Computed values

| crystal | space group | functional | result |
|---|---|---|---|
| AlIr5Mg2B2 | #127 | DFT (r2SCAN) | calculated density 13.68 g/cm³; energy relative to competing phases -55 meV atom⁻¹; energy of cohesion 6.15 eV atom⁻¹; DOS at the Fermi level 0.25 per eV per atom |
| Ca4NaSiS4 | #50 | hybrid DFT (HSE06) | theoretical electronic band gap 1.2 eV |
| Sn2HgMgP4 | #82 | DD-r2SCANH with spin-orbit coupling | theoretical electronic band gap 1.4 eV |
| ZrHf3O8 | #111 | r2SCAN, of the electrons alone, at long wavelengths | birefringence magnitude 0.109; refractive index n 2.196 |